Relaxed structures from a DFT study of Ru(EtCp)2 adsorbed on fluorinated monoclinic HfO2(-111), with 18.3 F per nm²

They can include metastable forms and reference structures, such as a clean host or a free molecule. Learned potentials proposed many of the starting structures, and made any amorphous part.

A slab (C14F48H18Hf36O48Ru), relaxed in r2SCAN+rVV10 with the first 48 atoms held:
165
Lattice="11.8704 0 0 -4.9449 11.0328 0 0 0 35" pbc="T T F"
F 9.338 1.95 5.002
F 3.736 5.632 5
F -1.868 9.308 5
F 0.893 5.012 5.549
F 6.496 1.331 5.55
F 7.156 8.689 5.55
F 2.478 2.905 5.79
F 8.741 6.584 5.793
F 3.136 10.257 5.793
F -0.059 2.375 5.91
F 6.208 6.051 5.912
F 0.603 9.726 5.913
F 7.902 3.656 6.112
F 2.297 7.333 6.113
F -3.308 11.009 6.113
F 10.588 0.273 6.436
F 4.982 3.952 6.436
F -0.624 7.63 6.437
O 4.238 0.622 6.831
Hf 9.644 2.478 6.787
O -1.368 4.301 6.831
Hf 4.039 6.155 6.787
O 4.898 7.978 6.832
Hf -1.566 9.832 6.787
Hf 6.326 0.195 7.047
Hf 0.721 3.875 7.045
Hf 6.986 7.552 7.046
Hf 3.796 2.488 7.232
Hf -1.809 6.166 7.234
Hf 4.457 9.844 7.234
F 8.348 0.873 7.5
F 2.743 4.551 7.499
F -2.862 8.229 7.502
Hf 0.484 0.349 7.714
Hf 6.749 4.027 7.713
Hf 1.143 7.705 7.713
F 1.806 2.053 7.871
O 5.873 2.157 7.941
F 8.072 5.729 7.873
O 0.267 5.835 7.941
F 2.467 9.407 7.875
O 6.533 9.512 7.942
O -0.677 2.062 8.205
O 5.588 5.74 8.205
O -0.017 9.419 8.206
O 8.494 3.226 8.455
O 2.889 6.904 8.455
O -2.716 10.583 8.455
O 3.811 2.915 9.17
O -1.795 6.591 9.174
O 4.472 10.267 9.173
O 6.602 0.201 9.478
O 0.994 3.881 9.476
O 7.263 7.555 9.482
O 0.211 0.25 9.816
O 6.477 3.928 9.815
O 0.871 7.607 9.815
Hf 5.503 1.971 10.088
Hf -0.102 5.65 10.089
Hf 6.166 9.327 10.091
O 4.211 0.419 10.264
Hf -0.293 2.31 10.295
O -1.394 4.096 10.274
Hf 5.974 5.988 10.297
O 4.873 7.774 10.269
Hf 0.369 9.666 10.297
O 9.63 1.682 10.532
Hf 8.529 3.467 10.512
O 4.027 5.362 10.535
Hf 2.925 7.148 10.512
O -1.577 9.039 10.539
Hf -2.68 10.825 10.514
Hf 8.343 0.129 10.718
Hf 2.738 3.809 10.713
Hf -2.868 7.486 10.722
O 1.757 1.855 10.983
O 8.028 5.526 10.991
O 2.422 9.206 10.99
O 7.242 1.9 11.33
O 1.639 5.581 11.33
O -3.963 9.258 11.333
O 4.428 2.864 11.638
O -1.177 6.538 11.643
O 5.096 10.222 11.641
O -0.271 2.536 12.353
O 6.003 6.225 12.353
O 0.405 9.918 12.352
O 2.664 0.07 12.6
O 8.911 3.71 12.607
O 3.316 7.403 12.602
O 2.364 3.622 12.855
F 6.433 3.724 12.94
O -3.242 7.29 12.866
F 0.829 7.413 12.922
O 3.031 10.976 12.861
F 0.182 0.041 12.954
Hf 1.492 1.759 13.082
Hf 7.755 5.426 13.088
Hf 2.156 9.11 13.09
F 5.496 1.223 13.311
F -0.104 4.877 13.302
F 6.157 8.568 13.316
Hf 4.441 3.283 13.576
Hf -1.156 6.96 13.576
Hf 5.11 10.64 13.578
Hf 7.519 1.899 13.766
Hf 1.911 5.575 13.763
Hf -3.694 9.239 13.786
O -1.602 8.831 13.939
O 9.609 1.472 13.982
Hf -1.41 3.295 14.032
O 4.002 5.153 13.969
Hf 4.857 6.974 14.032
Hf -0.75 10.658 14.017
F 3.244 1.834 14.384
F -2.34 5.484 14.361
F 3.918 9.182 14.377
F 0.344 2.127 14.693
F 6.605 5.799 14.692
F 0.99 9.462 14.688
F 8.311 3.39 14.91
F 2.709 7.078 14.895
F -2.879 10.73 14.91
F 5.771 2.866 15.015
F 0.208 6.516 14.984
F 6.434 10.212 15.023
F 7.351 0.752 15.257
F 1.768 4.429 15.261
F 8.003 8.095 15.267
F 4.542 0.173 15.793
F -1.093 3.819 15.821
F 5.158 7.487 15.823
H -0.603 8.545 16.462
H -1.671 6.028 16.719
H 3.443 8.836 17.134
H 2.378 6.686 17.224
C -1.11 8.134 17.322
H 1.795 9.468 17.264
H 2.517 0.076 17.544
C -1.666 6.819 17.452
C 2.778 9.456 17.74
H 3.169 10.475 17.733
H 1.201 4.479 18.216
C 2.013 6.565 18.232
H -0.072 10.552 18.239
C 2.839 0.153 18.584
C -1.268 8.825 18.569
H 3.111 1.192 18.779
C 1.393 5.392 18.76
C -2.174 6.694 18.78
Ru -0.019 7.051 18.843
C -0.924 10.25 18.853
H 9.217 5.82 19.192
C 2.685 8.92 19.164
H -2.957 10.93 19.218
C 2.065 7.561 19.261
C -1.925 7.922 19.464
H 3.692 8.879 19.598
H 2.113 9.613 19.788
H -0.613 10.341 19.898
C 1.057 5.651 20.123
C 1.469 6.985 20.429
H -2.189 8.142 20.488
H 0.575 4.963 20.8
H 1.357 7.48 21.383
